Computed values

formula  symmetry  theory  result
monoclinic (NH$_4$)$_2$HAsO$_4$  #14  r²SCAN+rVV10  number of electrons in occupied 2p states per N atom 4.3; occupied N 2p band center relative to the valence band maximum -6.28 eV; number of electrons in occupied 1s states per H atom 0.4; occupied H 1s band center relative to the valence band maximum -6.48 eV; number of electrons in occupied 4s states per As atom 0.5; occupied As 4s band center relative to the valence band maximum -7.96 eV
Co2PdSn4  R-3m  DFT-r2SCAN  number of electrons in occupied 3d states per Co atom 8.1; cobalt 3d band centre (filled states only, Fermi level at zero) -1.31 eV; number of electrons in occupied 4d states per Pd atom 9.3; palladium 4d band centre (filled states only, Fermi level at zero) -3.37 eV; number of electrons in occupied 5s states per Sn atom 1.4; tin 5s band centre (filled states only, Fermi level at zero) -7.42 eV
triclinic Ge$_{11}$Si$_{18}$P$_3$  #1  DFT-r2SCAN  number of electrons in occupied 3p states per P atom 3.6; phosphorus 3p band centre (filled states only, Fermi level at zero) -4.93 eV
monoclinic Ba$_6$PTe$_2$Br$_3$  #12  r²SCAN+rVV10  number of electrons in occupied 5p states per Te atom 5.4; tellurium 5p band centre (filled states only, Fermi level at zero) -3.57 eV; number of electrons in occupied 4p states per Br atom 5.8; bromine 4p band centre (filled states only, Fermi level at zero) -6.13 eV
triclinic C$_9$H$_{12}$N$_2$O$_3$  #2  r²SCAN+rVV10  number of electrons in occupied 2p states per N atom 3.3; occupied N 2p band center relative to the valence band maximum -5.33 eV
tetragonal Au$_2$Zn$_2$Bi  #139  DFT-r2SCAN  number of electrons in occupied 5d states per Au atom 9.7; gold 5d band centre (filled states only, Fermi level at zero) -4.97 eV; number of electrons in occupied 3d states per Zn atom 10; zinc 3d band centre (filled states only, Fermi level at zero) -7.60 eV; number of electrons in occupied 6s states per Bi atom 2.0; bismuth 6s band centre (filled states only, Fermi level at zero) -11.04 eV
Na2Lu3(TeO3)4I3  P2/c  DFT-r2SCAN  number of electrons in occupied 5d states per Lu atom 1.1; occupied Lu 5d band center relative to the valence band maximum -4.29 eV; number of electrons in occupied 4f states per Lu atom 14; occupied Lu 4f band center relative to the valence band maximum -3.45 eV; number of electrons in occupied 5s states per Te atom 1.4; occupied Te 5s band center relative to the valence band maximum -9.29 eV
Sc6SnSb5  C2/m  r²SCAN+rVV10  number of electrons in occupied 5s states per Sb atom 1.6; antimony 5s band centre (filled states only, Fermi level at zero) -9.07 eV; number of electrons in occupied 5p states per Sb atom 4.0; antimony 5p band centre (filled states only, Fermi level at zero) -2.22 eV
YScIrPd  F-43m  DFT-r2SCAN  number of electrons in occupied 4d states per Y atom 2.2; yttrium 4d band centre (filled states only, Fermi level at zero) -2.97 eV; number of electrons in occupied 3d states per Sc atom 1.7; scandium 3d band centre (filled states only, Fermi level at zero) -2.59 eV; number of electrons in occupied 5d states per Ir atom 8.1; iridium 5d band centre (filled states only, Fermi level at zero) -2.75 eV
triclinic C$_{20}$H$_{22}$CdN$_8$O$_6$  #2  r²SCAN+rVV10  number of electrons in occupied 2p states per N atom 3.0; occupied N 2p band center relative to the valence band maximum -4.65 eV; number of electrons in occupied 1s states per H atom 0.7; occupied H 1s band center relative to the valence band maximum -5.59 eV
triclinic C$_{13}$H$_{14}$FNO$_2$S$_2$Si  #2  r²SCAN+rVV10  number of electrons in occupied 2p states per N atom 3.5; occupied N 2p band center relative to the valence band maximum -3.66 eV; number of electrons in occupied 1s states per H atom 0.7; occupied H 1s band center relative to the valence band maximum -5.16 eV; number of electrons in occupied 3p states per Si atom 1.9; occupied Si 3p band center relative to the valence band maximum -4.01 eV
rhombohedral Mn$_2$CrTi$_3$(PO$_4$)$_6$  #146  r²SCAN+U  number of electrons in occupied 3d states per Mn atom 5.1; occupied Mn 3d band center relative to the valence band maximum -4.01 eV; number of electrons in occupied 3d states per Cr atom 4.0; occupied Cr 3d band center relative to the valence band maximum -4.02 eV; number of electrons in occupied 3d states per Ti atom 1.9; occupied Ti 3d band center relative to the valence band maximum -5.66 eV